DFT results

We ran PBEsol with the coupling to phonons on tetragonal MoTc4Si3 [I4/mcm] and found that its electronic heat capacity coefficient γ_el is 34.67 mJ/(mol K²). We ran HSE06+D3 on rhombohedral MgGe2Si2Se2 [R-3m] and found that its calculated E_gap is 1.43 eV. When a (10-11) slab of trigonal Sc3ZrTc8 [P3m1] is calculated with r2SCAN meta-GGA, the specific surface energy is 2.54 J/m². When orthorhombic TiGeO4 [Cmmm] is calculated with r2SCAN meta-GGA (remark: without LO-TO splitting), the highest-frequency Γ mode without LO–TO splitting is 826 cm-1. When MgS2 [Pa-3] is calculated with r2SCAN meta-GGA, the magnetic moment per atom is 0.00 μB/atom. When filled skutterudite CeFe4P12 is calculated with HSE06 hybrid DFT, the HSE06-BTE ratio of four-phonon to total scattering for heat-conducting modes at room temperature is 3.0 %. We ran DD-r²SCANH with spin-orbit coupling on hexagonal W3Si4O8S6 [P-62m] and found that its calculated E_gap is 2.59 eV. We ran HSE06 hybrid DFT on rhombohedral Ag2TaNbO6 [R3] and found that its electronic contribution to the dielectric constant is 5.31, its min ω_opt(Γ) is 68 cm-1 and its highest Γ-point phonon frequency including LO–TO splitting is 930 cm-1.